Crystal; Space group; Case; Functional; Remark; Result
(10-10)-oriented UAu2 surface; P6/mmm; 12.4 Å thin film; PET-OMat-S (machine-learned potential); not the ground state; surface energy 1.28 J/m²
Co4Pt3Pd2Ni; P4/mmm; (110) surface, 3.8 Å film; EAM (force field); -; surface energy 2.31 J/m²
GaAl3N3Sb; P3m1; -; r2SCAN+rVV10; -; density of states within about 0.2 eV of the Fermi level 0.130 states/eV per atom
(100)-oriented WRh2Cu surface; I4/mmm; 9.6 Å thin film; PBEsol; -; work function 4.95 eV